- rhombohedral ordered MgS$_{0.6}$Se$_{0.4}$ (R3m, #160): MACE-MPA-0 (machine-learned potential) volume 24.8 Å³/atom